jadeite (NaAlSi2O6) in C2/c, (11-1) surface, ending in NaO over SiO by DFT (r2SCAN) → surface energy σ 1.38 J/m2
NaTl-type LiZn(111) surface in Fd3̄m, no. 227, top layer Li, then Zn by DFT (r2SCAN) → surface energy σ 0.74 J/m2
Sb3AsSe6 in P21/m, (10-2) surface, ending in Se over Se and SbAsSe3 by r2SCAN+rVV10 → surface energy σ 0.19 J/m2
manganese silicon nitride(100) surface in Pna2₁, no. 33, top layer N, then MnSi by DFT (r2SCAN) → surface energy σ 1.96 J/m2